Calculated properties

| compound | theory | remark | result |
|---|---|---|---|
| single adatom of Cr at a step of type A (square microfacet) on Ir(111) | transition-state theory on PBEsol with r²SCAN+rVV10's prefactor | the same calculation in r2SCAN+rVV10 missed its lab check on barriers | rate constant k(25 °C) per path for descent of the step by hopping 29000 s⁻¹; rate constant k(100 °C) per path for descent of the step by hopping 1.2e+06 s⁻¹; rate constant k(250 °C) per path for descent of the step by hopping 7.9e+07 s⁻¹; rate constant k(400 °C) per path for descent of the step by hopping 8.1e+08 s⁻¹ |
| a single Al adatom at an A step (with a square microfacet) of Os(0001) | transition-state theory on PBEsol with r²SCAN+rVV10's prefactor | the same calculation in r2SCAN+rVV10 missed its lab check on barriers | rate constant k(25 °C) per path for descent of the step by hopping 6.9e+09 s⁻¹; rate constant k(100 °C) per path for descent of the step by hopping 2.5e+10 s⁻¹; rate constant k(250 °C) per path for descent of the step by hopping 1.1e+11 s⁻¹ |
| one W adatom at the triangular-microfaceted B step of the Re(0001) surface | transition-state theory on PBEsol with r²SCAN+rVV10's prefactor | the same calculation in r2SCAN+rVV10 missed its lab check on barriers | rate constant k(25 °C) per path for descent of the step by hopping 8.7e-17 s⁻¹; rate constant k(100 °C) per path for descent of the step by hopping 4.7e-11 s⁻¹; rate constant k(250 °C) per path for descent of the step by hopping 0.00016 s⁻¹; rate constant k(400 °C) per path for descent of the step by hopping 0.67 s⁻¹ |
| lone aluminum adatom at a B step on Al(111) whose edge has germanium in every second site | transition-state theory on RPBE with r²SCAN+rVV10's prefactor | the same calculation in r2SCAN+rVV10 missed its lab check on barriers; the adatom is metastable, as it's lower once it enters or rearranges the surface; the added element's arrangement is assumed; only a scale, as the barrier is under 3 kT | rate constant k(250 °C) per path for descent of the step by hopping 2.7e+11 s⁻¹; rate constant k(400 °C) per path for descent of the step by hopping 4.5e+11 s⁻¹ |
| single adatom of Pt at a step of type A (square microfacet) on Hf(0001) | transition-state theory on PBEsol | the same calculation in r2SCAN+rVV10 missed its lab check on barriers | rate constant k(25 °C) per path for descent of the step by hopping 1.8e-11 s⁻¹; rate constant k(100 °C) per path for descent of the step by hopping 7.7e-07 s⁻¹; rate constant k(250 °C) per path for descent of the step by hopping 0.15 s⁻¹; rate constant k(400 °C) per path for descent of the step by hopping 130 s⁻¹ |
| single adatom of Ta at a step of type A (square microfacet) on Ni(111) | transition-state theory on RPBE | the same calculation in r2SCAN+rVV10 missed its lab check on barriers; the adatom is metastable, as it's lower once it enters or rearranges the surface | rate constant k(25 °C) per path for descent of the step by hopping 1.3e-11 s⁻¹; rate constant k(100 °C) per path for descent of the step by hopping 6.2e-07 s⁻¹; rate constant k(250 °C) per path for descent of the step by hopping 0.13 s⁻¹; rate constant k(400 °C) per path for descent of the step by hopping 120 s⁻¹ |
| single adatom of Bi at a step of type A (square microfacet) on Ru(0001) | transition-state theory on RPBE with PBEsol's prefactor | the same calculation in r2SCAN+rVV10 missed its lab check on barriers | rate constant k(25 °C) per path for descent of the step by hopping 2.1e+06 s⁻¹; rate constant k(100 °C) per path for descent of the step by hopping 2.9e+07 s⁻¹; rate constant k(250 °C) per path for descent of the step by hopping 5.7e+08 s⁻¹; rate constant k(400 °C) per path for descent of the step by hopping 3e+09 s⁻¹ |
| a single Pd adatom at a B step (with a triangular microfacet) of Ti(0001) | transition-state theory on r²SCAN+rVV10 with PBEsol's prefactor | this method missed its lab check on barriers | rate constant k(25 °C) per path for descent of the step by hopping 2.3e-09 s⁻¹; rate constant k(100 °C) per path for descent of the step by hopping 3.6e-05 s⁻¹; rate constant k(250 °C) per path for descent of the step by hopping 2.1 s⁻¹; rate constant k(400 °C) per path for descent of the step by hopping 960 s⁻¹ |